Calculated properties

We ran MACE-MPA-0 (machine-learned potential) on CuAgCdGeSTe3 (No. 1) and found that its energy of mixing from Cu2CdGeSTe3 and Ag2CdGeSTe3 in the Cm structure is -1.156 meV/atom.
We ran WC on CuAg3Cd2Ge2S2Te6 (No. 1) (remark: doubtful: it includes the strain energy of another functional's geometry) and found that its energy of mixing from Cu2CdGeSTe3 and Ag2CdGeSTe3 in the Cm structure is 2.499 meV/atom.